{"compound": "Nb4 Ni1 P1(100) slab", "space_group": "P4/mcc, No. 124", "system": "outermost layer a half layer of P, subsurface Nb", "method": "r²SCAN", "directionally averaged tensile surface stress [N/m]": 2.7}
{"compound": "Ba1 Ni2 S4(100) slab", "space_group": "P21/m, No. 11", "system": "outermost layer Ba, subsurface 2 S, from the bulk band edges", "method": "r²SCAN", "electron affinity [eV]": 2.93}
{"compound": "Ca1 O8 P2 Sr2(10-11) slab", "space_group": "R-3m, No. 166", "system": "outermost layer a half layer of Ca, subsurface Sr, from the bulk band edges", "method": "HSE06", "valence band maximum below the vacuum level [eV]": 6.02}
{"compound": "O19 Ta6 Te2", "space_group": "P63/m, No. 176", "system": "Cl-on-O substitution, Wyckoff position 12i (0.06, 0.63, 0.56)", "method": "HSE06", "E(+/-) - E_VBM [eV]": 3.19, "E_CBM - E(+/-) [eV]": 1.15}